Within HSE06, the In3Sc2Ca(101) surface (P4/mmm) (13.6 Å film) is found to have a density of states within about 0.2 eV of the Fermi level of 0.478 states/eV per atom. A (11-20) surface slab of Cu2Ag (about 8 Å thick ({211} on the underlying cubic axes)) was studied in HISS, where its density of states within about 0.2 eV of the Fermi level equals 0.197 states/eV per atom.